adsorbed C2H2 on Mo(111); detailed balance with unit sticking on RPBE//rev-vdW-DF2 (remark: the same calculation in rev-vdW-DF2 missed its lab check on binding energies); log10 of the desorption rate constant in s⁻¹ (200 °C): -10.7; log10 of the desorption rate constant in s⁻¹ (300 °C): -5.9; log10 of the desorption rate constant in s⁻¹ (400 °C): -2.5